First-principles data

At the HSE06 level, Mg on Ga's site next to a vacancy of P in zinc-blende GaP (space group F-43m) (charge +1, spin 1/2, about C3v symmetry, nucleus: Ga with 3 P at 2.32 Å, with the most spin, mean of 3 alike) (remark: this charge is never the stable one; the isotropic part lacks core polarization) shows a ⁶⁹Ga A-tensor eigenvalue of least magnitude of 24.4 MHz, a ⁶⁹Ga principal hyperfine coupling constant (second largest in magnitude) of 24.5 MHz and a gallium-69 hyperfine parameter along the principal axis of strongest coupling of 115 MHz.
At the optB88-vdW//rev-vdW-DF2 level, the dissociation of adsorbed Ir(CH3C(O)CHC(CH2)O)(acac) into Ir(acac)* and CH3C(O)CHC(CH2)O* on Ir(100) (acac: acetylacetonate) (remark: this method puts whole depositions too far uphill) shows a ΔE_rxn (species adsorbed separately) of -0.23 eV.
According to PBEsol on HSE06 geometries, Y on Al's site in wurtzite AlN (space group P63mc) (charge +1, spin 1/2, about Cs symmetry, nucleus: Y with 5 N at 2.14 to 2.84 Å, part of the defect, 2.21 Å from the atom with the most spin) (remark: the isotropic part lacks core polarization) has a ⁸⁹Y Fermi contact coupling a_iso of 10.6 MHz and an anisotropic ⁸⁹Y hyperfine parameter b (A∥ = a + 2b) of -12.0 MHz.
At the r2SCAN level, Y-substituted cubic SrTiO3 (Pm-3m) ([Y] = 6.2×10²⁰ cm⁻³, 3.7% of Sr sites) (periodic array of neutral dopants, at the undoped r2SCAN lattice, no spin-orbit coupling) (remark: not checked against measurements; forms that distort the whole host were lower) shows a free-electron-to-donor ratio n/N_D of 1.